With rev-vdW-DF2//r2SCAN+rVV10, we obtain for PH3/α-cristobalite SiO2(101) with 4.9 Si–CH3 nm⁻² (undissociated, 0.61 molecules/nm²) (remark: not checked against measurements) an adsorption energy (negative if bound) of -0.17 eV.
Calculations on gaseous AlCl2(NCO) (name: dichloro(isocyanato)aluminium) with ωB97X-D3(BJ) yield a Al-Cl distance (center to ligand) of 2.067 Å, a Al-N distance of 1.746 Å, a Cl-Al-Cl angle of 120 degrees and a Cl-Al-N angle of 120 degrees.
Calculations on the O–Cu pair (neutral atoms, isolated) (lowest-energy state found, with respect to the isolated atoms) with scalar-relativistic CCSD(T) (remark: not checked against measurements) yield an interaction energy (0.9 Å apart) of 45.40 eV, an interaction energy (1 Å apart) of 25.81 eV, an interaction energy (1.1 Å apart) of 13.72 eV, an interaction energy (1.2 Å apart) of 6.262 eV, an interaction energy (1.3 Å apart) of 1.806 eV and an interaction energy (1.4 Å apart) of -0.663 eV.
Calculations on an In atom (neighbours O at 2.12, 2.15, 2.18, 2.21, 2.28 and 2.28 Å; nearest metal Zn at 3.05 Å; 5.17 Å from the defect) at an O vacancy (charge +1; the missing O was bonded to 2 In and 1 Ga; nearest metals In at 1.1 Å, In at 2.4 Å, Ga at 2.9 Å, Ga at 3.3 Å and Zn at 3.7 Å) in a-InGaZnO4 model prepared by cooling at 270 K/ps with LAK on r2SCAN geometries (remark: a learned potential made the glass; the structure isn't a minimum in HSE06; this form is never the stable one in HSE06) yield a net s spin on the atom (in its PAW sphere) of 0.001 electrons, a net p spin on the atom (in its PAW sphere) of 0.001 electrons and a net d spin on the atom (in its PAW sphere) of 0.000 electrons.
Calculations on a surface W atom (bonded to 10 W, and to Cl and B of the adsorbate; 0.1 Å above the adsorbate-free surface's top heavy atom; one of 3 alike) beside intact adsorbed BCl3 on bare W(110) (coverage 0.88 per nm²) with r2SCAN on r2SCAN+rVV10 geometries (remark: at best metastable, as a reacted form is lower) yield a Bader charge of W (ground state) of 0.22 e, a Bader charge of W (with the core hole, counting its charge) of -0.36 e and a range of the initial-state W 4f7/2 shifts over the like atoms (highest less lowest) of 0.15 eV.
With DFT-r2SCAN, we obtain for glide on (111) with slip vector 1/6[11-2] in boron monoarsenide (BAs) [F-43m] (glide set, p = 2×10²⁰ cm⁻³) (remark: not checked against measurements) a unstable stacking fault energy (relaxed only along the normal) of 2402 mJ/m², a fraction of the slip at the energy's maximum (relaxed only along the normal) of 0.5, a greatest restoring stress (relaxed only along the normal) of 40.33 GPa and a fault energy after the whole slip (relaxed only along the normal) of 56.4 mJ/m².
Calculations on AlH2(ads) → AlH(ads) + H(ads) on RuAl(100) with non-spin-polarized r2SCAN+rVV10//rev-vdW-DF2 in VASP (remark: the same calculation in rev-vdW-DF2 missed its lab check; these minima needn't be the lowest) yield a forward barrier from the local minimum just before the transition state of 1.076 eV and a reverse barrier from the local minimum just after the transition state of 0.261 eV.
Calculations on the clean W-terminated WC(0001) surface with an adsorbed Ag_3 cluster (adsorption only, no surface reaction) with r2SCAN+rVV10 (remark: this method missed its lab check) yield an energy of the heaped or upright form less the flat-lying form of 1.04 eV.
Calculations on gaseous ReBr5 (name: rhenium pentabromide) with ωB97M-V//ωB97X-D3(BJ) yield a ground-state spin multiplicity of 3.
Calculations on Sc2Ni2Sn [P4/mbm] (at the r2SCAN equilibrium geometry) with r2SCAN with spin–orbit coupling + Boltzmann transport with a constant mean free path (remark: not checked against measurements) yield a transverse orbital magnetoresistance Δρ/ρ (averaged over three axes, with field times mean free path at 100 T nm) of 1.8 %, a transverse orbital magnetoresistance Δρ/ρ (averaged over three axes, with field times mean free path at 1000 T nm) of 35 %, a longitudinal orbital magnetoresistance Δρ/ρ (averaged over three axes, with field times mean free path at 100 T nm) of 0.31 % and a longitudinal orbital magnetoresistance Δρ/ρ (averaged over three axes, with field times mean free path at 1000 T nm) of 5.4 %.
Calculations on (111) cleavage through a layer of substitutional Mg on Rh sites in elemental rhodium (Rh) [Fm-3m] (Γ_Mg = 4.0 nm⁻² (1 per 4 primitive 2D cells), cell charge q = 0, cleaved between atomic planes spaced by 2.19 Å) with r2SCAN+rVV10 on r2SCAN geometries (remark: the same calculation in r2SCAN missed its lab check) yield a change in the relaxed work of separation per Mg atom (its segregation energy from the crystal to the new surface, negative if it embrittles) of -0.52 eV and a relative change in the relaxed work of separation (from the pure crystal's) of -6.2 %.
With DFT-r2SCAN, we obtain for an O atom (bonded to 1 In and 2 Zn; 3.39 Å from the defect) at an O vacancy (charge +2; the missing O was bonded to 1 In and 2 Zn; nearest metals In at 2.4 Å, Zn at 2.4 Å, Zn at 2.7 Å, In at 3.6 Å and In at 3.7 Å) in amorphous In-Zn oxide (In:Zn = 5:1) (remark: not checked against measurements; a learned potential made the glass; without the cell's charged background, about 0.2 eV higher per unit of positive charge; with the core hole its sign may differ) an initial-state O 1s binding-energy shift (relative to its element's mean in the defect-free film) of -0.10 eV and an initial-state O 1s binding-energy shift (relative to the same atom without the defect) of 0.34 eV.
Calculations on an interstitial O2 molecule in amorphous In-Ga-Zn oxide (In:Ga:Zn = 5:1:6) (at a site beside a void where it rests at charge 0 as a triplet O2 molecule, with O bonded to Zn at 2.33 Å, and O bonded to In at 2.56 Å, Fermi level at the conduction band minimum, against O2 gas) with DFT-r2SCAN (remark: a learned potential made the glass; not checked against measurements, and a related check on crystals missed; without dispersion; one site in one model; includes a lasting rearrangement of the glass) yield a formation energy (charge -1) of 0.48 eV.
Calculations on C-site S (SC) in 4H-carborundum [P6_3mc] (4H, hex. C site, net charge +2, 1E+20 defects/cc, excl. free-carrier scattering, orientation avg.) with PBEsol (partly with r2SCAN force constants) + T-matrix and Boltzmann transport (remark: the same calculation in r2SCAN missed its lab check on dopants that give free carriers; the defect's scattering is probably a little low) yield a lattice thermal conductivity at 200 K of 506 W/(m K), a lattice thermal conductivity at 400 K of 187 W/(m K) and a lattice thermal conductivity at 600 K of 119 W/(m K).
With PW6B95-D3(BJ)//ωB97X-D3(BJ), we obtain for the gas-phase formation of NbHCl4 and Al(CH3)2Cl from NbCl5 and AlH(CH3)2 via ligand exchange (remark: not checked against measurements) a reaction enthalpy at 298 K of -67.2 kJ/mol.
With DD-r2SCAN, we obtain for the vacancy–H complex (V_P–H_i) in gallium monophosphide (GaP) (most stable geometry for each charge state) (remark: not checked against measurements) a transition level above valence band (0/-1) of 1.61 eV, a pressure coefficient of the transition level's height above the valence band (0/-1) of 8 meV/GPa and a pressure coefficient of the transition level's depth below the conduction band (0/-1) of -26 meV/GPa.
With ωB97M-V/C-PCM//B3LYP-D4, we obtain for the aqueous oxidation of the Si-H bond of Si(OSiH3)3-H (a cluster model of silicon's native oxide) by peracetic acid (multistep oxidation in 1 M etchant with 3 extra explicit solvent waters) (remark: this method missed its lab check; the change with temperature is unreliable) a log10 of the Eyring rate per bond in s⁻¹ (80 °C, 1 mol/L of etchant) of -7.0.
Calculations on the reaction O-H* + Hf(NMe2)4 → O-Hf(NMe2)3* + HNMe2 (first ligand exchange) on hydroxylated m-ZrO2(001) (7.5 bridging OH nm⁻²) (periodic surface cell, 1.07 nm²) with r2SCAN+rVV10 yield a length of the new Hf-O bond in the product of 2.22 Å.
Calculations on SiCl3 on the Si-terminated tetragonal MoSi2(112) surface at an initial O coverage of 12.1 atoms/nm² (cell cross-section 1.24 nm^2) with optB88-vdW//rev-vdW-DF2 (remark: the same calculation in rev-vdW-DF2 missed its lab check on clean surfaces; the surface itself rearranges; the layer rearranges into a lower form than its reference; an adsorbed state may be short-lived; may include a further rebuilding of the surface) yield a change in adsorption energy from the clean surface (positive if weaker) of 0.46 eV.
Calculations on adsorbed NH3 on Si-terminated TaSi2(10-12) with RPBE//rev-vdW-DF2 (remark: the same calculation in rev-vdW-DF2 missed its lab check on binding energies) yield a harmonic free energy of adsorption at 10 Pa (200 °C) of 0.75 eV, a harmonic free energy of adsorption at 10 Pa (300 °C) of 0.98 eV and a harmonic free energy of adsorption at 10 Pa (400 °C) of 1.21 eV.
With HSE06-D3//r2SCAN+rVV10, we obtain for TiCl4 adsorbed on fluorinated β-Ga2O3(010), with 2.9 terminal F and 8.7 bridging F per nm² (coverage 0.73 per nm², intact) (remark: not checked against measurements; the surface is metastable, as it has a lower form) an adsorption energy (negative if bound) of -1.47 eV.
With r2SCAN+rVV10//rev-vdW-DF2, we obtain for Ru(C2H5)Cl3(a) → RuCl3(a) + C2H5(a) on the ruthenium (0001) surface (remark: this method puts whole depositions too far uphill) a reaction energy (each species adsorbed separately) of 0.33 eV.
Calculations on SiClI2(ads) on PtSi(011) (b < a < c setting) with outermost Si layer with rev-vdW-DF2 (remark: this method missed its lab check; a bond is so stretched that an adsorbate may be little more than its pieces) yield a formation energy (against HCl(g), SiH4(g), HI(g) and H2(g)) of -3.79 eV.
Calculations on an interstitially incorporated O2 molecule in amorphous indium-gallium oxide (In:Ga molar ratio of 3:1) (charge 0, as a triplet O2 molecule, with O bonded to In at 2.64 Å, and O bonded to no metal) with DFT-r2SCAN (remark: a learned potential made the glass) yield a O-O bond length of 1.221 Å, a highest harmonic wavenumber of the defect's atoms, with the host held of 1447 cm-1 and a mean Bader charge of that O of -0.10 e.
Calculations on Gd-doped tetragonal (P42/nmc) Hf0.5Zr0.5O2 with Gd on 6.25% of cation sites and compensating vacancies on 1.56% of O sites (lattice-matched to the polar phase's (111) plane under +1% biaxial strain, own minimum-energy orientation, cation disorder from a single Hf15Zr15Gd2O63 SQS) with r2SCAN+rVV10 (remark: the tetragonal cell is distorted, and is tetragonal only on average) yield a density of 8.192 g/cm³ and an effective polar phonon frequency of 223 cm-1.
Calculations on interstitial Y (Y_i) in elemental silicon (Si) (total magnetization (μB): 2 for q = +1, 3 for q = 0) with DFT-HSE06 (remark: the spin is unsure; such barriers missed their lab check, and real ones can be far lower) yield a Marcus capture barrier (electron capture at charge +1) of 0.12 eV.
With DFT-r2SCAN, we obtain for V_O + S near the interface of a-Al2O3 on a-InGaZnO4 (6.4 Å into the a-InGaZnO4 from interface 1) (remark: one site in one model; shallow levels aren't counted; its depth differs with its charge) a stable charge with the Fermi level at the VBM of amorphous InGaZnO4 of 2 e and a stable charge with the Fermi level at the CBM of amorphous InGaZnO4 of 0.00 e.
Calculations on an O vacancy (charge +1; the missing O was bonded to 2 In and 2 Zn; nearest metals Zn at 1.8 Å, In at 2.2 Å, In at 2.5 Å, Zn at 2.6 Å and Ga at 3.3 Å) in amorphous In-Ga-Zn oxide (In:Ga:Zn = 1:1:2) with LAK on r2SCAN geometries (remark: not checked against measurements; a learned potential made the glass; this form is never the stable one in HSE06) yield a standard deviation of the whole ESR pattern from In, Ga and H hyperfine splittings of 127.2 mT, a standard deviation of the whole ESR pattern from In, Ga and H hyperfine splittings (without the nucleus that adds most) of 34.2 mT and a participation ratio of the spin (as a share of a cell of about 160 atoms) of 0.080.
With ωB97X-D3(BJ), we obtain for the reactant complex of the gas-phase reaction HfCpCl3 + Si(NH2)3 → HfCpCl2 + SiCl(NH2)3 (doublet; second reactant: a molecular model of a K centre, which is a threefold Si with an unpaired electron; surface modeled: silicon nitride) an entropy at 298 K and 1 bar relative to the separated reactants of -217.1 J/(mol K), a Hf-N distance (additional bond between the two reactants) of 2.39 Å, a total Hirshfeld charge on the first reactant's atoms of -0.33 e and a net spin population on the first reactant's atoms of 0.03.
Calculations on an isolated pair of neutral Ge and Pb atoms (lowest electronic state found, head-on collision, by centre-of-mass energy) with scalar-relativistic r2SCAN (remark: not checked against measurements) yield a distance of closest approach (at 300 eV) of 0.934 Å, a distance of closest approach (at 1000 eV) of 0.692 Å and a distance of closest approach (at 3000 eV) of 0.508 Å.
Calculations on the reaction aniline → NHPh* + H* (by N-H scission) on bare amorphous HfO2 surface (simulation cell cross-section 1.19 nm²) with r2SCAN+rVV10 (remark: one patch of a glass that a learned potential made) yield a Bader charge of the reacting O atom at the transition state of -1.33 e, a Bader charge of the reacting Hf atom at the transition state of 2.68 e, a Bader charge of the reacting N atom at the transition state of -1.25 e and a Bader charge of the reacting H atom at the transition state of 0.59 e.
With ωB97M-V without VV10//ωB97X-D3(BJ), we obtain for gaseous CuF(NH2) (name: amidofluorocopper) (remark: not checked against measurements) a mean static electronic polarizability of 6.34 Å³.